First-principles data

HSE06 gives HgNaKTe2 (P3m1, No. 156) a computed direct band gap of 0.61 eV.
HSE06 predicts that PtSe2Br6 (P-1, No. 2) has a computed direct band gap of 2.28 eV.
r²SCAN predicts that IrCaNaH6 (F-43m, No. 216) has a volume of 10.3 Å³ per atom.
r2SCAN+rVV10 gives TaTiC2 (R-3m, No. 166) a density of 9.91 g cm⁻³, an energy of cohesion of 8.10 eV atom⁻¹ and a DOS at the Fermi level of 0.28 per eV per atom.
r2SCANh predicts that HfNF (P21/c, No. 14) has a volume of 12.3 Å³ per atom.
r2SCAN+rVV10 predicts that TaInS3I (Pca21, No. 29) (remark: the magnetic order is undecided) has a total magnetic moment per atom of 0.11 μ_B/atom.
r²SCAN predicts that Heusler MnRu2Sb has a formation energy from the elements of -0.24 eV atom⁻¹.
r2SCAN+U gives Mo3O14P2 (C2, No. 5) a total magnetic moment per atom of 0.00 μ_B/atom.
PBE gives Ta2Ho3B10 (P6/mmm, No. 191) a density of 10.10 g cm⁻³, a formation energy ΔE_cp relative to the most competing phases of -66 meV per atom and a DOS at the Fermi level of 0.15 per eV per atom.
HSEsol gives LiKGeF6 (P-31c, No. 163) a computed direct band gap of 9.05 eV, a density of 3.03 g cm⁻³ and a formation energy ΔE_cp relative to the most competing phases of -8 meV per atom.
PBE gives InSiTe3 (R-3, No. 148) a volume of 34.6 Å³ per atom.
r2SCAN+U predicts that MnF3 (I41/a, No. 88) has a density of 2.65 g cm⁻³ and a formation energy ΔE_cp relative to the most competing phases of 20 meV per atom. Experiment gives MnF3 (triclinic, distorted rhombohedral, P-1) a density of 3.66 g/cm³ (powder, X-ray diffraction).